First-principles data

compound; symmetry; case; method; result
NiCs₂BrCl₅; I4mm, no. 107; -; DFT (r2SCAN); "cell parameter a 7.365 Å; length of lattice vector c 10.03 Å"
Mn₄N₃; I4/mmm, no. 139; Sn substitutional on Mn (SnMn) (5-fold site), 1 out of 20; DFT (r2SCAN); "cell parameter a 4.220 Å; length of lattice vector c 8.147 Å; average of the 5 shortest interatomic distances from the doping site 2.214 Å; relative change in volume per atom 2.656 %"